First-principles data

When a silicon–germanium divacancy (V_Si–V_Ge) in zincblende SiGe (an ordered alloy, charge -2, spin 1, about Cs symmetry, nucleus: Si with 4 Ge at 2.40 to 2.44 Å, 4.33 Å from the atom with the most spin, mean of 4 alike) is calculated with HSE (remark: the isotropic part lacks core polarization), the A_iso(²⁹Si) is -16.5 MHz and the ²⁹Si dipolar hyperfine coupling T (A∥ = a_iso + 2T) is -3.15 MHz.
When a N interstitial defect (Nᵢ) in Si (charge 0, spin 1/2, about Cs symmetry, nucleus: Si with 1 N at 1.78 Å and 4 Si at 2.33 to 2.65 Å, 2.65 Å from the atom with the most spin) is calculated with PBEsol on HSE06 geometries (remark: rough, as it's sensitive to the k-mesh; the isotropic part lacks core polarization), the A_iso(²⁹Si) is -22.8 MHz and the ²⁹Si dipolar hyperfine coupling T (A∥ = a_iso + 2T) is -1.14 MHz.